transition-state theory on rev-vdW-DF2//r²SCAN+rVV10 run on amorphous SiO2 with 4.1 OH per nm², reaction [C7H17NO2Si]H* + Ru(EtCp)2 → [C7H17NO2Si]Ru(EtCp)* + EtCpH (Ru(EtCp)2 = bis(ethylcyclopentadienyl)ruthenium) at a full inhibitor layer of (3-aminopropyl)triethoxysilane (bound by APTES + H* → SiC7H18NO2* + C2H6O; 1.4 per nm²), 1.45 nm² cell, gas at 10 Pa (remark: not checked against measurements; an unconfirmed saddle; one patch of a glass that a learned potential made; the separated products may be too high; the slab has a lower form; with estimated vibrations) finished: log10 of the net rate per site in s⁻¹, ignoring competing reactions (150 °C) = -24.6, log10 of the net rate per site in s⁻¹, ignoring competing reactions (250 °C) = -19.8, log10 of the net rate per site in s⁻¹, ignoring competing reactions (350 °C) = -17.1